Calculated properties

With harmonic transition-state theory on r2SCAN+rVV10//rev-vdW-DF2, we obtain for the surface reaction N2H4(ads) → 2 NH2(ads) on Ru(0001) with 1.9 preadsorbed acetylacetonate ligands per nm² (1.59 nm² cell, acac: acetylacetonate) (remark: the same calculation in rev-vdW-DF2 missed its lab check on clean surfaces' barriers) a log10 kf(200 °C) in s⁻¹ of 6.3, a log10 kf(300 °C) in s⁻¹ of 7.6, a log10 kf(400 °C) in s⁻¹ of 8.5 and a log10 of the reverse rate coefficient in s⁻¹ per surface site at 300 °C, for unit coverages of the reacting species of -3.4.
Calculations on the reaction CH2CH* + O* → CH2C* + OH* on Mo(321) with harmonic transition-state theory on RPBE//rev-vdW-DF2 yield a log10 of the forward rate constant in site⁻¹ s⁻¹ at 200 °C and unit coverages of 1.8, a log10 of the forward rate constant in site⁻¹ s⁻¹ at 300 °C and unit coverages of 3.8, a log10 of the forward rate constant in site⁻¹ s⁻¹ at 400 °C and unit coverages of 5.2 and a log10 of the reverse rate coefficient in s⁻¹ per surface site at 300 °C, for unit coverages of the reacting species of 4.3.